First-principles data

crystal	space group	case	method	remark	mean distance from Cu to its 4 nearest neighbours [Å]	mean distance from Fe to its 4 nearest neighbours [Å]
Sr2FeCuO4	C2/m	periodic 2/2 multilayer	r²SCAN	not the ground state	2.150	1.833